With r2SCAN ΔSCF on r2SCAN+rVV10 geometries, we obtain for a surface Ta atom (bonded to 10 Ta, and to 2 Cl and Mo of the adsorbate; 0.1 Å above the adsorbate-free surface's top heavy atom; one of 2 alike) beside intact adsorbed MoCl5 on bare Ta(110) (coverage 0.81 per nm²) (remark: its lab check passed, but had no case like this; at best metastable, as a reacted form is lower) an EB(Ta 4f7/2) (EF = 0, calibrated to one experimental line) of 22.33 eV, a binding energy offset of the tantalum 4f7/2 photoemission peak from the substrate's own peak of 0.76 eV, an initial-state component of the Ta 4f7/2 binding energy shift with respect to the substrate line of 0.85 eV and a final-state contribution to the Ta 4f7/2 core-level shift relative to the substrate peak of -0.09 eV.
With DFT (r2SCAN), we obtain for a nitrogen–sulfur defect pair (N_i–S_C) in 4H-SiC (on the hexagonal site of C, net spin 0 μB at charge +1 and 1 μB at charge 0, in a metastable form at charge 0) (remark: one charge is never the lowest (negative U); this method missed its lab check) a (0/1+) level relative to the valence band maximum of 2.44 eV and a (0/1+) level's depth below the conduction band minimum of 0.17 eV.
With rev-vdW-DF2, we obtain for the reaction MoF6* → MoF5* + F* on Si-terminated Mo3Si(110) precovered with 5.9 CH3 per nm² (1.35 nm² cell) (remark: this method missed its lab check on clean surfaces' barriers; the layer rearranges into a higher form than its reference, and a lower one may exist; DFT didn't follow the whole path) a forward barrier Ea,fwd, referenced to the adsorbed reactant of 0.50 eV and a change in transition-state energy from the clean surface, with both energies relative to the gas of 0.31 eV.
Calculations on the etch step (*NH)2(*O)SiF + HCl(g) → (*NH)(*O)SiClF + *NH2 (HCl breaking the Si-N back bond) on a-Si2N2O with coverages of 1.7 nm⁻² for NH2, 3.4 nm⁻² for OH and 3.4 nm⁻² for NH (at the Si that starts bonded to F at 1.59, O at 1.64, N at 1.69 and N at 1.71 Å, whose 1.71 Å bond breaks, 1.18 nm² cell) with rev-vdW-DF2//r2SCAN+rVV10 (remark: not checked against measurements; its edge-sharing tetrahedra may be unusually reactive; one patch of a glass that a learned potential made; one site of one small amorphous model; the surface is metastable, as it has a lower form) yield an E(product) − E(separated reactants) of -0.61 eV.